Simulation summary

Q: What does r2SCAN+U give for Pb2CrUO6 (C2/m)?
A: The nearest neighbours (Cr–O) is 2.00 Å, the nearest neighbours (U–O) is 2.10 Å and the nearest neighbours (Pb–O) is 2.58 Å.

Task: estimate the r2SCAN+rVV10 result for Sr2Ca3As3 (P63/mcm).
Answer: nearest neighbours (Ca–As) 2.93 Å and nearest neighbours (Sr–As) 3.21 Å

Q: What does r²SCAN give for BaPdZn2 (R-3m)?
A: The nearest neighbours (Pd–Zn) is 2.59 Å and the nearest neighbours (Ba–Zn) is 3.31 Å.

Task: estimate the r2SCAN+rVV10 result for C3H7N3O4S (P21/c).
Answer: nearest neighbours (H–N) 1.01 Å, nearest neighbours (C–H) 1.08 Å, nearest neighbours (C–N) 1.32 Å, nearest neighbours (O–N) 1.40 Å and nearest neighbours (O–S) 1.45 Å

Task: estimate the r²SCAN result for Hf2FeCoPt2Al2 (P-4m2).
Answer: nearest neighbours (Fe–Al) 2.70 Å, nearest neighbours (Pt–Al) 2.70 Å, nearest neighbours (Hf–Co) 2.71 Å, nearest neighbours (Hf–Fe) 2.71 Å and nearest neighbours (Hf–Pt) 2.71 Å

Q: What does r2SCAN+rVV10 give for Cs3RbK2Bi2 (P3m1)?
A: The nearest neighbours (K–Bi) is 3.62 Å, the nearest neighbours (Rb–Bi) is 3.92 Å, the nearest neighbours (Cs–Bi) is 3.94 Å, the nearest neighbours (Cs–Cs) is 3.94 Å and the nearest neighbours (Cs–Rb) is 3.95 Å.

Q: What does r²SCAN give for Hf3Mn2Ru (Cmmm)?
A: The nearest neighbours (Hf–Mn) is 2.73 Å and the nearest neighbours (Hf–Ru) is 2.79 Å.

Task: estimate the r2SCAN+rVV10 result for CoAuSb6 (C2/m).
Answer: nearest neighbours (Co–Sb) 2.52 Å and nearest neighbours (Au–Sb) 2.72 Å

Q: What does r²SCAN give for Ba2PtIn6 (P-3m1)?
A: The nearest neighbours (Pt–In) is 2.73 Å and the nearest neighbours (Ba–In) is 3.55 Å.

Q: What does r2SCAN+rVV10 give for Rb2CdBr3Cl (Immm)?
A: The nearest neighbours (Cd–Cl) is 2.61 Å, the nearest neighbours (Cd–Br) is 2.71 Å and the nearest neighbours (Rb–Br) is 3.37 Å.

Task: estimate the r2SCAN+rVV10 result for Rb2Mn2C12O12·2H2O (P21/c).
Answer: nearest neighbours (H–O) 0.97 Å, nearest neighbours (C–O) 1.24 Å, nearest neighbours (C–C) 1.40 Å, nearest neighbours (Mn–O) 2.07 Å and nearest neighbours (Rb–O) 2.76 Å

Task: estimate the r²SCAN result for La3Pd20Ge6 (Fm-3m).
Answer: nearest neighbours (Pd–Ge) 2.48 Å and nearest neighbours (La–Pd) 2.91 Å